{"formula": "Ba2ZrTiO6", "sg": "P4/mmm", "xc": "r2SCAN+D3(BJ)-ATM", "mixing enthalpy with respect to Pm-3m BaTiO₃ and Pm-3m BaZrO₃ [meV/atom]": 8.755}